First-principles data

Ta3Hf3Sb2 (space group Pmm2) by vdW-DF => mean density of states in a window of roughly ±0.4 eV centred on EF 1.012 states/eV per atom
B2 ruthenium monoaluminide (space group Pm-3m), Cd(Al), substituted fraction x = 1/16 by PBEsol => mean density of states in a window of roughly ±0.4 eV centred on EF 0.807 states/eV per atom